DFT results

DD-PBE0 run on diffusion of the O self-interstitial along the Σ5 (310)[001] symmetric tilt grain boundary in rock-salt MgO, q = -2 (remark: the same calculation in r2SCAN missed its lab check; no finite-size charge correction) finished: migration barrier (along [001]) = 0.42 eV, migration barrier (along [1-30]) = 2.74 eV, migration barrier in the easiest direction minus the bulk's = 0.08 eV
PBEsol + Landauer transport run on titanium substituting for Sc at the Σ11 (113)[1-10] symmetric tilt grain boundary in L1₂ Al3Sc, 1.81 solute atoms/nm² (remark: the same calculation in r2SCAN missed its lab check on pure metals' clean boundaries; may not be converged) finished: specific resistance added to the clean boundary's = -0.030 fΩ m², specific resistance = 1.68 fΩ m², mean electron reflection probability = 49.1 %, Landauer conductance per area = 0.2926 ×10¹⁵ S/m²